First-principles data

compound; case; functional; magnetic moment per atom [μ_B/atom]
FePt₂Ni₈; (100) surface slab, about 12 Å thick (on the ordered crystal's own axes), with Co for the outermost Pt; r2SCAN; 1.02